First-principles data

At the RPBE//rev-vdW-DF2 level, the reaction Ru(CH2CHCHCH2)(PhEt)* → Ru(CH2CHCHCH)(PhEt)* + H* on Ru(0001) precovered with 0.6 PhEt per nm² (1.59 nm² cell, PhEt: ethylbenzene) shows an energy of the transition state relative to the gas-phase reactant of 0.24 eV.
At the r2SCAN+rVV10//rev-vdW-DF2 level, dissociation of adsorbed SiH2I2 into SiH2I* and I* on Si-terminated WSi2(112) (tetragonal phase) bearing 9.6 CO per nm² (lateral cell area: 1.24 nm²) (remark: the same calculation in rev-vdW-DF2 missed its lab check on clean surfaces' barriers; the layer has a lower arrangement that the search missed; the barrier may be too high, as the path starts above the reactants' lowest state; the surface itself rearranges; counts from the reactant's rearranged layer; the top may be too high, as its layer is in a higher form than the reactant's; the search may have missed a lower arrangement of the layer; may include a further rebuilding of the surface; the layer is metastable; only an estimate, as no saddle converged) shows an energy of the transition state relative to the gas-phase reactant of 1.24 eV.
At the RPBE//rev-vdW-DF2 level, the reaction Ir(EtCp)(chd)* → Ir(cyclo[CH2CHCHCHCHCH])(EtCp)* + H* on Ir(111) precovered with 1.2 (EtCp) per nm² (1.61 nm² cell, chd: 1,3-cyclohexadiene) (remark: any barrier to entering the layer is left out) shows an energy of the transition state relative to the gas-phase reactant of 1.25 eV.
At the rev-vdW-DF2 level, the decomposition of SiH4* to SiH3* + H* over silicon-terminated tetragonal MoSi2(112) with preadsorbed iodine (6.5 atoms/nm²) (lateral cell area: 1.24 nm²) (remark: this method missed its lab check on clean surfaces' barriers; the layer has a lower arrangement that the search missed; the surface itself rearranges) shows an energy of the transition state relative to the gas-phase reactant of 0.91 eV.